When TiBr4 adsorbed on Si(100)-(2×1), with one H on each dimer atom (coverage 0.85 per nm², intact) is calculated with r²SCAN+rVV10, the net Bader charge on the adsorbate is -0.01 e and the vacuum level shift on adsorption is 0.03 eV. We ran RPBE//rev-vdW-DF2 on the reaction Si3H8* → SiH3SiH2* + SiH3* on Si-terminated tetragonal WSi2(112) (remark: not checked against measurements) and found that its reaction energy (each species adsorbed separately) is -1.44 eV. We ran r²SCAN+rVV10 on SiMeCl3 adsorbed on Ir(111), with a quarter layer of O in fcc hollows (2×2) (adsorbed as the whole molecule, 0.98 per square nanometre) (remark: at best metastable, as a reacted form is lower in r2SCAN+rVV10) and found that its deformation energy of the surface is 0.04 eV, its deformation energy of the adsorbate is 0.06 eV, its interaction energy of the deformed adsorbate and surface is -0.87 eV and its nonlocal dispersion term of the adsorption energy is -0.50 eV. We ran PBE0-D3(BJ)/SMD//B3LYP-D4 with 12 explicit outer waters on the aqueous ligand exchange [Ga(H2O)6]³⁺ + C6H4O2²⁻ → [Ga(C6H4O2)(H2O)4]⁺ + 2 H2O (ligand, in any protonation state: catecholate) (remark: the same calculation in ωB97M-V/SMD missed its lab check; the method's mean absolute error on like measurements is 2.2 log units) and found that its log10 of the binding constant at 25 °C is 21.6. When a Ba-on-Ga substitution in β-Ga2O3 (4i lattice site, nearest-neighbour shell of 4 O atoms, mean separation 1.85 Å) is calculated with DD-RSH-CAM (remark: the host's gap may be too wide; this method missed its lab check), the transition level above valence band (+2/-1) is 2.74 eV and the transition level below conduction band (+2/-1) is 3.00 eV. When a Cl atom (bonded to Hf; accepting an H bond from O; one of 4 alike) of intact adsorbed HfCl4 on (0001)-oriented α-Al2O3 with its surface hydroxylated to 15.3 bridging OH per nm² (coverage = 0.73/nm2) is calculated with HSE06 ΔSCF on r²SCAN+rVV10 geometries (remark: its lab check passed, but had no case like this), the core-level Cl 2p3/2 binding energy (from the vacuum level of the adsorbate-free surface, calibrated to one measured line) is 202.09 eV. We ran r2SCAN meta-GGA on the 14 O atoms (those within 4 Å of the defect) at an O vacancy (charge +2; the missing O was bonded to 2 In, 1 Ga and 1 Zn; nearest metals Zn at 2.2 Å, Ga at 2.4 Å, In at 2.4 Å, In at 2.6 Å and Zn at 3.5 Å) in a-InGaZnO (In:Ga:Zn = 2:1:1) (remark: not checked against measurements; a learned potential made the glass; without the cell's charged background, about 0.2 eV higher per unit of positive charge) and found that its mean initial-state O 1s binding-energy shift (relative to the same atoms without the defect) is 0.30 eV. When the reaction H* + H* → H2(g) (recombinative desorption) at two bonded surface atoms (Ga-H and P-H) on otherwise unpassivated In0.5Ga0.5P(110) surface (1.36 nm² supercell) is calculated with rev-vdW-DF2//r²SCAN+rVV10 (remark: not checked against measurements; one random arrangement of the alloy), the reaction energy (to the separated products) is 0.26 eV, the reaction energy (to the adsorbed products, before desorption) is 0.19 eV and the desorption energy of the gaseous product is 0.07 eV. We ran B2GP-PLYP-D3(BJ)//ωB97X-D3(BJ) on the gas-phase dissociation SiPhF3 → SiPhF2 + F (remark: not checked against measurements) and found that its bond dissociation energy at 0 K is 6.94 eV. We ran r²SCAN+rVV10 on a rearranged configuration of clean monoclinic HfO2(001) after HBr adsorption at 5.7 molecules/nm² (1.05 nm² supercell) (remark: a rebuilt layer, which a real surface needn't reach) and found that its highest occupied level of the slab's upper half (relative to vacuum) is -7.49 eV and its lowest unoccupied level of the slab's upper half (relative to vacuum) is -3.28 eV. We ran r²SCAN ΔSCF on an In atom (neighbours O at 2.07, 2.22, 2.26, 2.29 and 2.30 Å; H at 1.81 Å; nearest metal In at 3.14 Å; 1.81 Å from the defect) at an O vacancy holding two H (charge 0; as two H on metals; the missing O was bonded to 4 In; nearest metals In at 2.1 Å, In at 2.2 Å, In at 2.3 Å, In at 2.3 Å and In at 3.4 Å) in a-InGaZnO (In:Ga:Zn = 10:1:1) (remark: not checked against measurements; a learned potential made the glass) and found that its core-level In 3d binding-energy shift (relative to its element's mean in the defect-free film) is 0.15 eV. We ran r²SCAN with HSE06 band edges on interstitial Cl in cubic Y2O3 (Ia-3) (with the pure elements as reservoirs) (remark: a lower state may be missing; the guest may have taken a host atom's site; not checked against measurements) and found that its formation energy with Fermi level in mid gap is 0.70 eV and its most stable charge with Fermi level in mid gap is -1 e. When methoxo(methyl)bis(methylcyclopentadienyl)hafnium adsorbed on AlN(0001) with three NH2 and one NH3 per four surface Al atoms (surface cell area 1.00 nm²) is calculated with r²SCAN+rVV10 (remark: not checked against measurements; the polar slab has an unscreened field), the molecular adsorption energy (negative if bound) is -0.82 eV. We ran B3LYP-D4/C-PCM with no outer waters on aqueous [NiF2(OH)(H2O)3]⁻ (distorted octahedral, triplet) and found that its bond length from Ni to F is 1.996 Å, its bond length from Ni to hydroxide is 2.025 Å, its shortest bond length from Ni to water is 2.168 Å and its longest bond length from Ni to water is 2.242 Å. We ran rev-vdW-DF2 on SiH2CH3 adsorbed on Si-terminated C49-TiSi2(021) (axes a < c < b) and found that its net Bader charge on the adsorbate is -0.04 e, its work function change on adsorption (one adsorbate per 1.36 nm²) is -0.40 eV and its highest harmonic wavenumber of the adsorbate is 3027 cm-1. When the reaction Ti(N(CH3)2)(Cp)* → Ti(Cp)* + N(CH3)2* on Si-terminated TiSi(210) (axes b < c < a) is calculated with rev-vdW-DF2 (remark: this method puts whole depositions too far uphill), the reaction energy (each species adsorbed separately) is 0.77 eV. When tetragonal (P42/nmc) HfO2 with Y on 3.12% of the cation sites and Nb on 3.12% of the cation sites (stress-free, one quasi-random Hf30YNbO64 cell) is calculated with r2SCAN meta-GGA (remark: the same calculation in r2SCAN+rVV10 missed its lab check; functionals disagree widely), the mean static permittivity (at fixed strain) is 173.1, the lowest principal static permittivity (at fixed strain) is 17.7, the middle principal static permittivity (at fixed strain) is 129.3 and the highest principal static permittivity (at fixed strain) is 372.4. When Ta-substituted orthorhombic Pca2_1 ZrO2 (Ta on 12.5% of cation sites) compensated by vacancies on 3.12% of cation sites (0 GPa, Zr27Ta4O64 quasirandom supercell, single configuration) is calculated with r²SCAN+rVV10 (remark: not checked against measurements), the Hill bulk modulus is 196 GPa and the Hill shear modulus is 102 GPa. We ran r²SCAN ΔSCF on HSE06 geometries on a Hf atom (bonded to 6 O at 2.00 to 2.67 Å and 1 H at 2.15 Å; bonded to the added H; 1.2 Å into the monoclinic HfO2 from the interface) at an O vacancy with added 2 H (charge +2; 0.1 Å into the monoclinic HfO2 from the interface) in a stack of monoclinic-phase (001) HfO2 on top of a-SiO2 (remark: atoms' shifts narrowly missed their lab check; one small model of the interface; the frozen core made Hf's shifts 21% too large in test molecules) and found that its core-level Hf 4f binding-energy shift (relative to the same atom without the defect) is 0.72 eV. When substitutional N_O at the 180° domain boundary on (100) in tetragonal BaTiO3 (epitaxially strained to SrTiO3 (a and b fixed), charge state q = -1, defect at fractional coordinates (0.5, 0.5, 0) of the non-polar parent cell, one defect per 65 Å² of wall, planar wall motion) is calculated with PBEsol on r²SCAN+rVV10 geometries (remark: not checked against measurements; uncorrected for its images' field, which can attract the wall), the barrier for the wall to step through the defect (easier direction) is 0.257 eV, the barrier for the wall to step through the defect (harder direction) is 0.257 eV, the highest overall climb for the wall to pass the defect (easier direction) is 0.317 eV and the highest overall climb for the wall to pass the defect (harder direction) is 0.318 eV. We ran a mean-field microkinetic model on rev-vdW-DF2 (worse than guessing on published processes) on Rh-on-Rh(111) thermal ALD (Rh(EtCp)(CO)2 → O2 → H2) (doses: 10 Pa for 2 s then 100 Pa for 10 s then 100 Pa for 10 s, with 5 s purges) (remark: this model missed its lab check; the model has no sink for the precursor's carbon, so any that stays limits growth; the precursor may go on decomposing, so the real window may end far lower; the film may be impure; by-products leave only because the model's crowding weakens their binding) and found that its lowest temperature of the ALD window (scanned from 50 to 400 °C) is 125 °C. When Cl interstitial in amorphous InGaZnO4 (site where the -1 charge state is a chloride anion, Cl coordinated to one In at 2.50 Å and two Ga at 2.58 and 2.68 Å, EF at the conduction band edge, with respect to 1/2 Cl2) is calculated with r2SCAN meta-GGA (remark: a learned potential made the glass; not checked against measurements; one site in one model; includes a lasting rearrangement of the glass), the formation energy (charge -1) is -0.67 eV. When the mean line of the regular Si atoms inside the Si in a stack of nitrided SiO2 on (001) silicon is calculated with PBEsol on HSE06 geometries (remark: one small model of the interface; the frozen core made Si's shifts 12% too large in test molecules), the standard deviation over atoms of the initial-state Si 2p shift is 0.07 eV. We ran ωB97M(2) with measured sublimation enthalpies and rev-vdW-DF2's formation energy of the solid on the reaction Ni(iPr-dad)2(g) + 3 Al(CH3)3(g) → NiAl3(s) + 6 CH3CCH(g) + 3/2 C2H2(g) + 4 HCN(g) + 14 H2(g) (iPr-dad: 1,4-diisopropyl-1,4-diazabutadiene) (remark: the same calculation in ωB97M-V missed its lab check) and found that its reaction enthalpy at 298 K is 21.65 eV.